Simulation summary

Crystal & Space group & System & Method & Remark & Result & experiment \\
\hline
monoclinic In$_{2}$Hf$_{5}$ & C2/m & - & PBEsol & - & bulk modulus B 106 GPa & - \\
cobaltite (CoAsS) & - & - & PBEsol+DMFT & - & largest paramagnetic-state d-shell local moment at long times 0.000 Bohr magnetons; largest equal-time local magnetic moment of any d shell 1.326 Bohr magnetons & - \\
orthorhombic NbVO$_{4}$ & Pbcn & - & PBEsol & - & lowest zone-center optical phonon frequency (negative if imaginary) 86.82 1/cm & - \\
CuAuO2 & I4122 & Pb substituting for Au, 1 in 8 & rev-vdW-DF2 & - & density of electronic states g(E) within roughly 0.4 eV on either side of the Fermi level 0.443 states/eV per atom & - \\
RuPtNi2Al4 & P4mm & neutral Al vacancy (next to 6 Al, 4 Ni and 4 Pt), 32-atom cell & r2SCAN & - & average outward displacement of the defect's nearest neighbors -0.012 Å; maximum host-atom displacement 0.108 Å & - \\
rhombohedral MoTa$_{4}$ & R$\bar{3}$m & (0001) face, slab thickness = 9.4 Å & PBEsol & - & surface formation energy 3.5 J/m2 & - \\
SrFe2P2 & I4/mmm & - & PBEsol & - & density of electronic states g(E) within roughly 0.2 eV on either side of the Fermi level 0.467 states/eV per atom & - \\
orthorhombic Co$_{2}$SrGeN & Cmcm & (100) face, slab thickness = 5.8 Å & vdW-DF3-opt2 & doubtful: it includes the strain energy of another functional's geometry & surface formation energy 1.7 J/m2 & - \\
trigonal ordered Ba$_{0.5}$Ca$_{0.5}$ZnGa & P$\bar{3}$m1 & neutral barium vacancy, supercell size: 24 atoms, reference: pure elements & r2SCAN & - & defect formation enthalpy ΔH$_{f}$ 3.0 eV & - \\
rhombohedral PtCoRh$_{2}$La$_{6}$ & R3 & palladium-on-rhodium substitution (next to 1 Co and 6 La), 1-in-8 replacement & r2SCAN+SOC & - & density of electronic states g(E) within roughly 0.4 eV on either side of the Fermi level 0.722 states/eV per atom & - \\
Hf3AuCu2Zn3 & P31m & - & r2SCAN & - & unit-cell parameter a 6.953 Å & - \\
cubic CuCo$_{2}$Nb & Fm$\bar{3}$m & - & r2SCAN-L & doubtful: it includes the strain energy of another functional's geometry & ΔE$_{f}$ 0.0 eV atom⁻¹ & - \\
orthorhombic Mg$_{2}$SiO$_{4}$ & Cmc2$_{1}$ & boron-on-silicon substitution, 1-in-6 replacement & LDA & - & calculated largest E$_{g}$ near the Fermi energy 3.904 eV; calculated occupied-unoccupied gap 0.555 eV & undoped Mg2SiO4 (forsterite, Pnma): band gap 8.8 eV (298 K, approximate value) \\
monoclinic ordered YSc$_{1.5}$Ga$_{0.5}$N$_{3}$ & C2/m & - & PBEsol & - & calculated largest E$_{g}$ near the Fermi energy 0.232 eV; calculated occupied-unoccupied gap 0.232 eV & - \\
monoclinic Sn$_{3}$Si$_{5}$CGe$_{7}$ & Cm & neutral germanium vacancy (site 1 of 7), supercell size: 48 atoms & TM & - & density of electronic states g(E) within roughly 0.4 eV on either side of the Fermi level 0.158 states/eV per atom & - \\
tetragonal Mo$_{2}$VB$_{2}$ & P4/mbm & (101) face, slab thickness = 6.9 Å & PBEsol & - & calculated E$_{gap}$ 0.0 eV & - \\